With r2SCAN, we obtain for the (001) surface of MnNiSi2 [P21] a surface energy σ of 1.67 J/m². Calculations on Ga2BiSb [I-42d] with r2SCAN+rVV10 (remark: only rough, in a semimetal) yield a plasma frequency anisotropy ωp,mid/ωp,max along the principal axes of 0.97. Calculations on MgCrV(PO4)2(OH)2 [P-1] with r2SCAN+U yield an average volume per atom of 10.3 Å³/atom. Calculations on the (001) TaMn3Ni12 surface [P4/mmm, tetragonal] with r2SCAN yield a surface energy σ of 2.34 J/m². Calculations on chalcopyrite MgSiP2 with HSE06 with spin-orbit coupling where it matters, averaged at 300 K, over all directions yield a HSE06 mean hole effective mass mh* of 0.48 m₀. With r2SCAN, we obtain for La2MgMnO6 [R-3] a formation enthalpy of -3.19 eV atom⁻¹. Calculations on SrSmAlO4 [I4mm, tetragonal] with r2SCAN yield an average volume per atom of 12.1 Å³/atom. Calculations on CaZrN2 [R-3m, rhombohedral] with r2SCANh (remark: without LO-TO splitting) yield a top zone-centre optical mode of 625 1/cm.